Hf2Si2O5N2 (amorphous), one H2 molecule, at one cell's bottleneck, in a ring of 3 Hf, 4 Si, 3 N and 4 O atoms, centred 1.86 Å from the nearest atom of the undisturbed glass, closest contact H to O 2.13 Å
functional: r2SCAN+rVV10
remark: a learned potential made the glass
length of the hop over the barrier: 4.7 Å
largest net move of an atom of the glass in the hop over the barrier: 0.1 Å
barrier of that single hop from its shallower side (at coarser settings): 0.87 eV
barrier of that single hop from its deeper side (at coarser settings): 0.88 eV

MgAl2O4 (amorphous), one N2 molecule, at one cell's bottleneck, in a ring of 4 Al, 1 Mg and 5 O atoms, centred 1.09 Å from the nearest atom of the undisturbed glass, closest contact N to Mg 2.26 Å
functional: r2SCAN+rVV10
remark: a learned potential made the glass; bonds of the glass change; a lower path may be missing
length of the hop over the barrier: 4.3 Å
largest net move of an atom of the glass in the hop over the barrier: 1.3 Å
barrier of that single hop from its shallower side (at coarser settings): 1.51 eV
barrier of that single hop from its deeper side (at coarser settings): 2.04 eV

amorphous As2Se3, one CH4 molecule, at one cell's bottleneck, centred 2.43 Å from the nearest atom of the undisturbed glass, closest contact H to Se 2.44 Å
functional: r2SCAN+rVV10
remark: a learned potential made the glass; a lower path may be missing
length of the hop over the barrier: 3.0 Å
largest net move of an atom of the glass in the hop over the barrier: 1.2 Å
barrier of that single hop from its shallower side (at coarser settings): 0.19 eV
barrier of that single hop from its deeper side (at coarser settings): 0.38 eV

amorphous SiCN:H with a hydrogen content of 21 at.% (simulation cell Si46N32C26H28), one H2O molecule, at one cell's bottleneck, in a ring of 10 Si, 6 C and 4 N atoms, centred 1.71 Å from the nearest atom of the undisturbed glass, closest contact H to H 1.60 Å
functional: r2SCAN+rVV10
remark: the glass is a bond-switching model; for the intact gas, which may also react with the glass
length of the hop over the barrier: 3.6 Å
largest net move of an atom of the glass in the hop over the barrier: 0.5 Å
barrier of that single hop from its shallower side (at coarser settings): 0.37 eV
barrier of that single hop from its deeper side (at coarser settings): 0.51 eV

Ta2O5 (amorphous), one Kr atom, at one cell's bottleneck, in a ring of 6 Ta and 6 O atoms, centred 1.67 Å from the nearest atom of the undisturbed glass, closest contact Kr to O 2.55 Å
functional: r2SCAN+rVV10
remark: a learned potential made the glass; bonds of the glass change; the energy may include a settling of the glass
length of the hop over the barrier: 4.5 Å
largest net move of an atom of the glass in the hop over the barrier: 1.6 Å
barrier of that single hop from its shallower side (at coarser settings): 2.00 eV
barrier of that single hop from its deeper side (at coarser settings): 2.93 eV

amorphous SiOₓ with x = 1.75 (modelled as Si40O70), one NH3 molecule, at one cell's bottleneck, in a ring of 10 Si and 9 O atoms, centred 1.86 Å from the nearest atom of the undisturbed glass, closest contact H to O 2.09 Å
functional: r2SCAN+rVV10
remark: the glass is a bond-switching model; a lower path may be missing
length of the hop over the barrier: 2.1 Å
largest net move of an atom of the glass in the hop over the barrier: 0.7 Å
barrier of that single hop from its shallower side (at coarser settings): 0.07 eV
barrier of that single hop from its deeper side (at coarser settings): 0.84 eV

SnO2 (amorphous), one H2O molecule, at one cell's bottleneck, in a ring of 5 Sn and 5 O atoms, centred 0.96 Å from the nearest atom of the undisturbed glass, closest contact H to O 1.33 Å
functional: r2SCAN+rVV10
remark: a learned potential made the glass; bonds of the glass change; for the intact gas, which may also react with the glass; the barrier is only a lower bound for its path
length of the hop over the barrier: 2.1 Å
largest net move of an atom of the glass in the hop over the barrier: 0.7 Å
barrier of that single hop from its shallower side (at coarser settings): 0.12 eV
barrier of that single hop from its deeper side (at coarser settings): 1.49 eV

amorphous MgSiO3, one N2 molecule, at one cell's bottleneck, centred 1.22 Å from the nearest atom of the undisturbed glass, closest contact N to Mg 2.15 Å
functional: r2SCAN+rVV10
remark: a learned potential made the glass; bonds of the glass change; counted from a lower form of the glass
length of the hop over the barrier: 0.9 Å
largest net move of an atom of the glass in the hop over the barrier: 1.1 Å
barrier of that single hop from its shallower side (at coarser settings): 0.16 eV
barrier of that single hop from its deeper side (at coarser settings): 0.19 eV

hydrogenated amorphous silicon (a-Si:H) containing 10% hydrogen (H12Si108 supercell), one Xe atom, at one cell's bottleneck, in a ring of 15 Si atoms, centred 1.26 Å from the nearest atom of the undisturbed glass, closest contact Xe to H 2.64 Å
functional: r2SCAN+rVV10
remark: a learned potential made the glass
length of the hop over the barrier: 2.4 Å
largest net move of an atom of the glass in the hop over the barrier: 2.1 Å
barrier of that single hop from its shallower side (at coarser settings): 0.45 eV
barrier of that single hop from its deeper side (at coarser settings): 1.28 eV

HfAl2O5 (amorphous), one Ne atom, at one cell's bottleneck, in a ring of 3 Al, 1 Hf and 4 O atoms, centred 2.01 Å from the nearest atom of the undisturbed glass, closest contact Ne to O 2.18 Å
functional: r2SCAN+rVV10
remark: a learned potential made the glass; bonds of the glass change
length of the hop over the barrier: 4.6 Å
largest net move of an atom of the glass in the hop over the barrier: 0.7 Å
barrier of that single hop from its shallower side (at coarser settings): 1.70 eV
barrier of that single hop from its deeper side (at coarser settings): 1.74 eV

Y2Si2O7 (amorphous), one H2 molecule, at one cell's bottleneck, in a ring of 3 Y, 1 Si and 4 O atoms, centred 1.6 Å from the nearest atom of the undisturbed glass, closest contact H to O 1.75 Å
functional: r2SCAN+rVV10
remark: a learned potential made the glass; a lower path may be missing
length of the hop over the barrier: 5.2 Å
largest net move of an atom of the glass in the hop over the barrier: 0.4 Å
barrier of that single hop from its shallower side (at coarser settings): 0.75 eV
barrier of that single hop from its deeper side (at coarser settings): 1.22 eV

SiN:H (Si-rich, amorphous, H content 13 at.%, model Si52N56H16), one Ar atom, at one cell's bottleneck, in a ring of 6 Si and 4 N atoms, centred 1.06 Å from the nearest atom of the undisturbed glass, closest contact Ar to H 2.13 Å
functional: r2SCAN+rVV10
remark: the glass is a bond-switching model
length of the hop over the barrier: 3.1 Å
largest net move of an atom of the glass in the hop over the barrier: 0.9 Å
barrier of that single hop from its shallower side (at coarser settings): 0.60 eV
barrier of that single hop from its deeper side (at coarser settings): 2.22 eV